Simulation summary

first transition state in the aqueous cleavage of the Ti-O bond of Ti(OSiH3)2(OH)-OSiH3 (a cluster model of a silicate of Ti) by HF with H3O⁺, 3 further explicit waters, etchant at 1 mol/L, its parts already together, a path on which the metal first binds the new group; at this point: Ti-F forms and H transfer by B3LYP-D4/C-PCM -> r(Ti–O_leaving) 1.818 angstrom, abs(ν_imag) 183 1/cm, r(Ti–F, forming) 2.519 angstrom, angle between the incoming and leaving groups at the reaction center 78 degrees